{"compound": "Hf₂TaV₃N₆", "space_group": "R32, No. 155", "method": "r²SCAN", "ΔH_f [eV/atom]": -1.31}
{"compound": "Ta₂O₅ (tantalum(V) oxide)", "space_group": "Cmmm, No. 65", "system": "at a pressure of 1.5 GPa", "method": "PET-OMAD-S (machine-learned potential)", "bulk modulus K [GPa]": 228}
{"compound": "TeN₂", "space_group": "Fd-3m, No. 227", "method": "sX-LDA", "calculated E_g [eV]": 0.00}
{"compound": "SnPt2S4Se2", "space_group": "P3m1", "system": "-1.5% uniaxial strain along [1-100]", "method": "rVV10", "remark": "without LO-TO splitting", "highest-frequency Γ mode without LO–TO splitting [cm-1]": 315}
{"compound": "Cd₂HfSnO₆", "space_group": "R3, No. 146", "method": "HSE", "calculated E_g [eV]": 3.61}
{"compound": "Cs2Na2OI2", "space_group": "I4/mmm", "method": "MACE-MPA-0 (machine-learned potential)", "second-order elastic constant C11 [GPa]": 24.91, "second-order elastic constant C12 [GPa]": 20.40, "second-order elastic constant C13 [GPa]": 2.49, "second-order elastic constant C33 [GPa]": 17.29, "second-order elastic constant C44 [GPa]": -0.06, "largest normal-mode wavenumber at the simulation cell's Brillouin-zone center [cm-1]": 275.3}
{"compound": "InAl₃N₂As₂", "space_group": "Cm, No. 8", "method": "GGA-PBEsol", "lowest zone-center optical phonon frequency (negative if imaginary) [cm-1]": 31.47}
{"compound": "GeSi5C2", "space_group": "Amm2", "system": "on the lattice of SnSi5C2", "method": "GFN1-xTB (tight binding)", "remark": "doubtful: it relaxed to a cell whose proportions differ from the given one's by over 8%", "lowest zone-center optical phonon frequency (negative if imaginary) [cm-1]": -122.2}
{"compound": "Ca₃Mg₂Al", "space_group": "P4/mmm, No. 123", "method": "GGA-PBEsol", "cell volume per atom [Å³ per atom]": 28.2}
{"compound": "Cd2ZnSeTe2", "space_group": "P3m1", "method": "EV93", "orientationally averaged effective hole mass (harmonic average) [m_e]": 0.274}
{"compound": "Mg₂Zn₄SeS₄Te", "space_group": "P3, No. 143", "method": "PET-MAD-S 1.6 (machine-learned potential)", "ΔH_f [eV/atom]": -1.11}
{"compound": "rhombohedral KNbO3", "space_group": "R3m", "system": "-0.5% biaxial strain in the (10-10) plane", "method": "v2-sregTM", "calculated E_g [eV]": 2.32}
{"compound": "Mg₂AuInSe₄", "space_group": "Cm, No. 8", "method": "SG4", "ΔH_f [eV/atom]": -0.66}
{"compound": "LaCu₄Zn₂", "space_group": "I4/mmm, No. 139", "method": "r²SCAN", "ρ_calc [g/cm3]": 8.113, "average nearest-neighbor distance [Å]": 2.536, "unit cell dimension a [Å]": 6.487, "length of lattice vector c [Å]": 5.095, "mean bond length between the Cu site and its 11 nearest neighbours [Å]": 2.747}
{"compound": "AgCuZnGeTe₄", "space_group": "I-4, No. 82", "system": "biaxial ε_∥ = -1.5%, (001) plane", "method": "MACE-MPA-0 (machine-learned potential)", "cell volume per atom [Å³ per atom]": 29.7}
{"compound": "KSr₃Zn₂", "space_group": "P4mm, No. 99", "method": "GGA-PBEsol", "density of states within about 0.2 eV of the Fermi energy [states/eV per atom]": 0.860, "G_VRH [GPa]": 9.82, "Young's modulus (Voigt–Reuss–Hill average) [GPa]": 24.08, "second-order elastic constant C11 [GPa]": 34.97, "second-order elastic constant C12 [GPa]": 4.92, "second-order elastic constant C13 [GPa]": 7.59}